{"formula": "Nb5In", "sg": "#123", "xc": "DFT-r2SCAN", "wavenumber of the lowest-lying optical phonon at the Brillouin zone centre (negative if imaginary) [cm-1]": 84.25}
{"formula": "YVO4", "sg": "I41/amd", "xc": "DFT (LDA)", "heat of formation [eV per atom]": -3.33}
{"formula": "TiZn3", "sg": "#123", "xc": "DFT-r2SCAN", "electron-phonon resistivity at 300 K [μΩ·cm]": 12.6}
{"formula": "In3Ga3N2P2As2", "sg": "#1", "xc": "r²SCAN+SOC", "density of states within about 0.4 eV of the Fermi energy [states/eV per atom]": 0.053}
{"formula": "B2Al4N5As", "sg": "#156", "xc": "DFT-r2SCAN", "density [g/cm^3]": 3.535, "mean nearest-neighbour (NN) spacing [Å]": 1.781, "lattice parameter a [Å]": 2.891, "cell length c [Å]": 17.82, "average first-shell bond length around the N site [Å]": 1.789}
{"formula": "YRhAu2", "sg": "P4/mmm", "xc": "PET-OMAD-S (machine-learned potential)", "wavenumber of the lowest-lying optical phonon at the Brillouin zone centre (negative if imaginary) [cm-1]": 100.1}
{"formula": "Na3AgI3Br", "sg": "#221", "xc": "DFT-HSE06", "effective mass of electrons [m₀]": 0.24}
{"formula": "LaRuRhAs2", "sg": "I-4m2", "xc": "DFT-HSE06", "bulk modulus K [GPa]": 110}